DFT results

Crystal  Space group  Method  Bulk elastic modulus [GPa]
ScIn2Te2S2  Cm  PET-OMat-S (machine-learned potential)  23